{"formula": "GeF3", "sg": "R-3", "xc": "r2SCAN meta-GGA", "per-atom electron population of the occupied Ge(4s) states": 1.2, "centre of gravity of the occupied Ge 4s states with respect to the top of the valence band [eV]": -4.76, "per-atom electron population of the occupied Ge(4p) states": 0.7, "centre of gravity of the occupied Ge 4p states with respect to the top of the valence band [eV]": -5.07, "per-atom electron population of the occupied F(2p) states": 5.6, "centre of gravity of the occupied F 2p states with respect to the top of the valence band [eV]": -3.54}
{"formula": "Zn2CoSc", "sg": "Cmcm", "xc": "r2SCAN meta-GGA", "per-atom electron population of the occupied Sc(3d) states": 2.2, "occupied Sc 3d band centre relative to E_F [eV]": -1.99, "per-atom electron population of the occupied Co(3d) states": 8.1, "occupied Co 3d band centre relative to E_F [eV]": -1.92, "per-atom electron population of the occupied Zn(3d) states": 10, "occupied Zn 3d band centre relative to E_F [eV]": -7.34}
{"formula": "RhNi3Li2O8", "sg": "C2/m", "xc": "r²SCAN+U", "per-atom electron population of the occupied Ni(3d) states": 8.0, "centre of gravity of the occupied Ni 3d states with respect to the top of the valence band [eV]": -4.07, "per-atom electron population of the occupied Rh(4d) states": 7.0, "centre of gravity of the occupied Rh 4d states with respect to the top of the valence band [eV]": -3.30, "per-atom electron population of the occupied O(2p) states": 4.9, "centre of gravity of the occupied O 2p states with respect to the top of the valence band [eV]": -3.95}
{"formula": "Sn2Ti6P", "sg": "P-62m", "xc": "r2SCAN meta-GGA", "per-atom electron population of the occupied P(3p) states": 3.8, "occupied P 3p band centre relative to E_F [eV]": -4.62}
{"formula": "In3Pd12Cr", "sg": "P4/mmm", "xc": "r2SCAN meta-GGA", "per-atom electron population of the occupied Cr(3d) states": 4.8, "occupied Cr 3d band centre relative to E_F [eV]": -1.84, "per-atom electron population of the occupied Pd(4d) states": 9.3, "occupied Pd 4d band centre relative to E_F [eV]": -2.57, "per-atom electron population of the occupied In(5s) states": 1.1, "occupied In 5s band centre relative to E_F [eV]": -5.99}
{"formula": "Mg4Zn5", "sg": "I4/mmm", "xc": "r2SCAN meta-GGA", "per-atom electron population of the occupied Zn(3d) states": 10, "occupied Zn 3d band centre relative to E_F [eV]": -7.67}
{"formula": "PaPt2Al", "sg": "P63/mmc", "xc": "r2SCAN meta-GGA", "per-atom electron population of the occupied Pa(6d) states": 3.2, "occupied Pa 6d band centre relative to E_F [eV]": -3.38, "per-atom electron population of the occupied Pa(5f) states": 1.6, "occupied Pa 5f band centre relative to E_F [eV]": -1.73, "per-atom electron population of the occupied Pt(5d) states": 8.8, "occupied Pt 5d band centre relative to E_F [eV]": -4.19}
{"formula": "NiSb2O6", "sg": "P42/mnm", "xc": "r²SCAN+U", "per-atom electron population of the occupied O(2p) states": 5.1, "centre of gravity of the occupied O 2p states with respect to the top of the valence band [eV]": -2.85}
{"formula": "C24H28F10N2O6", "sg": "P-1", "xc": "r²SCAN+rVV10", "per-atom electron population of the occupied N(2p) states": 4.1, "centre of gravity of the occupied N 2p states with respect to the top of the valence band [eV]": -5.41, "per-atom electron population of the occupied F(2p) states": 5.2, "centre of gravity of the occupied F 2p states with respect to the top of the valence band [eV]": -6.90}
{"formula": "Zn4Y", "sg": "Cmcm", "xc": "r2SCAN meta-GGA", "per-atom electron population of the occupied Y(4d) states": 2.7, "occupied Y 4d band centre relative to E_F [eV]": -1.89, "per-atom electron population of the occupied Zn(3d) states": 10, "occupied Zn 3d band centre relative to E_F [eV]": -7.43}
{"formula": "Pd6Ge2P", "sg": "P-62m", "xc": "r2SCAN meta-GGA", "per-atom electron population of the occupied Pd(4d) states": 9.2, "occupied Pd 4d band centre relative to E_F [eV]": -3.83, "per-atom electron population of the occupied Ge(4s) states": 1.4, "occupied Ge 4s band centre relative to E_F [eV]": -9.72, "per-atom electron population of the occupied Ge(4p) states": 2.7, "occupied Ge 4p band centre relative to E_F [eV]": -4.54}
{"formula": "Ta3Zn3N", "sg": "Fd-3m", "xc": "r2SCAN meta-GGA", "per-atom electron population of the occupied Ta(5d) states": 4.1, "occupied Ta 5d band centre relative to E_F [eV]": -2.73, "per-atom electron population of the occupied Zn(3d) states": 9.9, "occupied Zn 3d band centre relative to E_F [eV]": -7.66, "per-atom electron population of the occupied N(2p) states": 4.1, "occupied N 2p band centre relative to E_F [eV]": -6.62}
{"formula": "CeBiNSe2", "sg": "P4/nmm", "xc": "r²SCAN+rVV10", "per-atom electron population of the occupied Bi(6p) states": 2.0, "centre of gravity of the occupied Bi 6p states with respect to the top of the valence band [eV]": -3.50, "per-atom electron population of the occupied N(2p) states": 3.7, "centre of gravity of the occupied N 2p states with respect to the top of the valence band [eV]": -1.79, "per-atom electron population of the occupied Se(4p) states": 4.5, "centre of gravity of the occupied Se 4p states with respect to the top of the valence band [eV]": -2.25}
{"formula": "MgV6O5F19", "sg": "P1", "xc": "r²SCAN+U+rVV10", "per-atom electron population of the occupied V(3d) states": 2.7, "centre of gravity of the occupied V 3d states with respect to the top of the valence band [eV]": -5.26, "per-atom electron population of the occupied O(2p) states": 4.6, "centre of gravity of the occupied O 2p states with respect to the top of the valence band [eV]": -4.33, "per-atom electron population of the occupied F(2p) states": 5.5, "centre of gravity of the occupied F 2p states with respect to the top of the valence band [eV]": -4.85}
{"formula": "MnPO4", "sg": "P-1", "xc": "r²SCAN+U", "per-atom electron population of the occupied Mn(3d) states": 4.9, "centre of gravity of the occupied Mn 3d states with respect to the top of the valence band [eV]": -3.39, "per-atom electron population of the occupied P(3p) states": 1.0, "centre of gravity of the occupied P 3p states with respect to the top of the valence band [eV]": -5.49, "per-atom electron population of the occupied O(2p) states": 5.0, "centre of gravity of the occupied O 2p states with respect to the top of the valence band [eV]": -3.33}
{"formula": "Sn4Al2Y3", "sg": "C2/m", "xc": "r2SCAN meta-GGA", "per-atom electron population of the occupied Y(4d) states": 2.1, "occupied Y 4d band centre relative to E_F [eV]": -2.47, "per-atom electron population of the occupied Al(3p) states": 2.1, "occupied Al 3p band centre relative to E_F [eV]": -3.98, "per-atom electron population of the occupied Sn(5s) states": 1.3, "occupied Sn 5s band centre relative to E_F [eV]": -7.66}
{"formula": "AgCs2Cl2F2", "sg": "Cmce", "xc": "r²SCAN+rVV10", "per-atom electron population of the occupied F(2p) states": 5.7, "centre of gravity of the occupied F 2p states with respect to the top of the valence band [eV]": -2.80}
{"formula": "InCuBaP2", "sg": "C2/m", "xc": "r2SCAN meta-GGA", "per-atom electron population of the occupied In(5p) states": 1.9, "per-atom electron population of the occupied P(3p) states": 4.3, "centre of gravity of the occupied P 3p states with respect to the top of the valence band [eV]": -3.11}
{"formula": "AlGaCaSr", "sg": "Amm2", "xc": "r2SCAN meta-GGA", "per-atom electron population of the occupied Ga(4s) states": 1.4, "occupied Ga 4s band centre relative to E_F [eV]": -5.97, "per-atom electron population of the occupied Ga(4p) states": 3.0, "occupied Ga 4p band centre relative to E_F [eV]": -1.48, "per-atom electron population of the occupied Al(3p) states": 2.8, "occupied Al 3p band centre relative to E_F [eV]": -1.52}
{"formula": "Ca2AgGe3", "sg": "Fddd", "xc": "r2SCAN meta-GGA", "per-atom electron population of the occupied Ag(4d) states": 9.8, "occupied Ag 4d band centre relative to E_F [eV]": -5.61, "per-atom electron population of the occupied Ge(4s) states": 1.5, "occupied Ge 4s band centre relative to E_F [eV]": -9.03, "per-atom electron population of the occupied Ge(4p) states": 3.4, "occupied Ge 4p band centre relative to E_F [eV]": -2.98}
{"formula": "Pd6HfCa", "sg": "P4/mmm", "xc": "r2SCAN meta-GGA", "per-atom electron population of the occupied Hf(5d) states": 2.7, "occupied Hf 5d band centre relative to E_F [eV]": -3.14, "per-atom electron population of the occupied Pd(4d) states": 9.4, "occupied Pd 4d band centre relative to E_F [eV]": -2.61}
{"formula": "InCuBaF7", "sg": "C2/c", "xc": "r²SCAN+U", "per-atom electron population of the occupied Ba(5p) states": 5.9, "centre of gravity of the occupied Ba 5p states with respect to the top of the valence band [eV]": -8.84, "per-atom electron population of the occupied Cu(3d) states": 9.1, "centre of gravity of the occupied Cu 3d states with respect to the top of the valence band [eV]": -2.26, "per-atom electron population of the occupied In(5s) states": 0.4, "centre of gravity of the occupied In 5s states with respect to the top of the valence band [eV]": -5.01}
{"formula": "PtLa4AsS2", "sg": "P2/m", "xc": "r²SCAN+rVV10", "per-atom electron population of the occupied La(5d) states": 2.0, "occupied La 5d band centre relative to E_F [eV]": -2.85, "per-atom electron population of the occupied La(4f) states": 0.2, "occupied La 4f band centre relative to E_F [eV]": -2.62, "per-atom electron population of the occupied Pt(5d) states": 8.9, "occupied Pt 5d band centre relative to E_F [eV]": -3.52}
{"formula": "Li2Na2B2O5", "sg": "Cmcm", "xc": "r2SCAN meta-GGA", "per-atom electron population of the occupied B(2p) states": 1.1, "centre of gravity of the occupied B 2p states with respect to the top of the valence band [eV]": -4.24, "per-atom electron population of the occupied O(2p) states": 5.1, "centre of gravity of the occupied O 2p states with respect to the top of the valence band [eV]": -2.45}